[HLE17] Rb3TcO4 (#121): electron effective mass m* = 2.79 m0
[rev-vdW-DF2] HfZr2S6 (#162), at the lattice parameters of HfTi2S6: compression modulus = 64 GPa